DFT results

Tl₂BiNpS₄ (thallium bismuth neptunium sulfide) (P2/m, no. 10), 237Np Mössbauer spectrum by r2SCAN+rVV10 => Np Mössbauer isomer shift with respect to NpAl₂ 20 mm/s
La₂Cu₂O₂TeS (P4mm, no. 99) by r2SCAN meta-GGA => per-atom electron population of the occupied O(2p) states 4.7, normalized first moment of the occupied O 2p projected density of states about the VBM -3.85 eV, per-atom electron population of the occupied Te(5s) states 1.7, normalized first moment of the occupied Te 5s projected density of states about the VBM -11.59 eV, per-atom electron population of the occupied Te(5p) states 4.8, normalized first moment of the occupied Te 5p projected density of states about the VBM -3.04 eV
La7Mo7O30 (R-3) by r2SCAN+U => c-axis hole effective mass 19 m_0
Sr₂Zn₅Ga₃ intermetallic (P4̄m2, no. 115) by r2SCAN meta-GGA => per-atom electron population of the occupied Zn(3d) states 10, occupied Zn 3d band centre relative to E_F -7.38 eV, per-atom electron population of the occupied Ga(4s) states 1.3, occupied Ga 4s band centre relative to E_F -6.39 eV, per-atom electron population of the occupied Ga(4p) states 2.8, occupied Ga 4p band centre relative to E_F -2.81 eV
Cu₆GaSi (copper gallium silicide) (Pmm2, no. 25) by r2SCAN meta-GGA => electric field gradient (EFG) V_zz at gallium nuclei 0.98 ×10²¹ V/m², asymmetry parameter of the electric field gradient at Ga 0.48, unsigned quadrupole coupling constant (QCC) of Ga 4.06 MHz, highest Ga NQR frequency 2.11 MHz, electric field gradient (EFG) V_zz at silicon nuclei -0.93 ×10²¹ V/m², asymmetry parameter of the electric field gradient at Si 0.25
BaSr3Pd8 (R3m) by r2SCAN meta-GGA => shear modulus G 32.7 GPa, Young's modulus (Y) 87.3 GPa, Poisson ratio 0.33, crystallographic density D_x 8.43 g/cc, B 88.1 GPa, Ranganathan–Ostoja-Starzewski anisotropy index 0.34
NaScIn2Br6 (R3) by r2SCAN+rVV10 shifted to the HSE06 gap => direct optical absorption onset E_onset at 1 μm⁻¹ 3.62 eV, calculated offset of the absorption onset above the band gap 0.09 eV, direct optical absorption onset E_onset at 10 μm⁻¹ 3.71 eV, direct-transition absorption coefficient α(589 nm) 0.00 per μm, ideal PCE at 0.5 μm absorber thickness (direct transitions only) 0.9 %
C₅H₇N₃OS₂ (P1̄, no. 2) by r2SCAN+rVV10 => minimum hydrogen–nitrogen bond distance d_min 1.05 Å, minimum carbon–hydrogen bond distance d_min 1.09 Å, minimum carbon–oxygen bond distance d_min 1.23 Å, minimum carbon–nitrogen bond distance d_min 1.30 Å, minimum carbon–sulfur bond distance d_min 1.73 Å
Ag4Al3 (C2/m) by r2SCAN meta-GGA => DOS at the Fermi level 0.28 per eV per atom
Nb₅Ni₄P₄ (niobium nickel phosphide) (I4/m, no. 87) by r2SCAN meta-GGA => real part of the dielectric function at 633 nm 4.1, ε_2 at 633 nm 23
Ta₂Nb₅Pt intermetallic (I4/mmm, no. 139) by r2SCAN meta-GGA => imaginary part of the interband dielectric function at 0.5 eV 94, imaginary part of the interband dielectric function at 0.75 eV 84, imaginary part of the interband dielectric function at 1 eV 69, imaginary part of the interband dielectric function at 1.25 eV 50, imaginary part of the interband dielectric function at 1.5 eV 39, imaginary part of the interband dielectric function at 2 eV 28
Sr2ZnGe3 (Fmmm) by r2SCAN meta-GGA => DOS at the Fermi level 0.38 per eV per atom
CoSn₄ intermetallic (I4₁/acd, no. 142) by r2SCAN meta-GGA => average Bader volume per Co atom 14.6 Å³, average Bader volume per Sn atom 24.2 Å³
Cs₃CaSn₂Br₉ (cesium calcium tin bromide) (P3̄m1, no. 164) by r2SCAN+rVV10 => average Cs Bader charge 0.88 e, average Ca Bader charge 1.53 e, average Sn Bader charge 1.21 e, average Br Bader charge -0.73 e
Na₃Pr(BO₃)₂ (P2₁/c, no. 14) by r2SCAN meta-GGA => effective mass of electrons 0.56 m_0
Li₂LaNpO₂Te₂ (P4mm, no. 99) by r2SCAN shifted to the HSE06 gap => static refractive index n(0) 2.39, high-frequency relative permittivity 5.70, optical constant n at 589 nm 2.55, optical birefringence (λ → ∞) 0.034, birefringence Δn at 589 nm 0.002, direct optical absorption onset E_onset at 1 μm⁻¹ 2.44 eV